First-principles data

Ti_Cr in rhombohedral MgCr₃VS₈ (magnesium chromium vanadium sulfide) [R3m] (1 out of 6) was studied in DFT-HSE06, where its computed widest gap near the Fermi level equals 1.006 eV, its computed gap between filled and empty levels equals 1.006 eV, its net spin moment of the cell equals 16 μB and its largest spin moment on one atom equals 3.031 μB.

A neutral O interstitial in K2NaTlI4 [P2/m] (32-atom cell) was studied in optB88-vdW, where its computed widest gap near the Fermi level equals 2.267 eV and its computed gap between filled and empty levels equals 2.267 eV.